Computed values

Task: estimate the r²SCAN result for vacant Al site near the boundary between non-crystalline Al2O3 and non-crystalline InGaZnO4 (a-Al2O3 side of interface 1, d = 1.8 Å) (remark: one site in one model; the glass itself may hold the carrier; includes a wider rearrangement of the stack; the same calculation in HSE06 missed its lab check).
Answer: transition level above valence band of amorphous InGaZnO4 (-1/-3) 0.32 eV

Q: What does r²SCAN give for carbon on the oxygen site near the interface of a-SiO2 on a-InGaZnO4 (a-InGaZnO4 side of interface 2, d = 2.5 Å) (remark: one site in one model; the glass itself may hold the carrier; includes a wider rearrangement of the stack; an unsure charge correction; the same calculation in HSE06 missed its lab check)?
A: The transition level above valence band of amorphous InGaZnO4 (+6/+4) is 0.93 eV.

Q: What does r²SCAN give for Al on Ga's site with added F near the interface of amorphous HfO2 on amorphous InGaZnO4 (2.9 Å into the amorphous InGaZnO4 from interface 1) (remark: one site in one model; a metastable level in HSE06; involves a charge at which the stack's own anions bond to each other; the same calculation in HSE06 missed its lab check)?
A: The transition level above valence band of amorphous InGaZnO4 (+1/0) is 0.40 eV.